r²SCAN0 gives Si₂GeO₆ (space group #5) (remark: doubtful: it includes the strain energy of another functional's geometry) an energy of mixing from SiO2 and GeO2 in the P3221 structure of 9.456 meV/atom.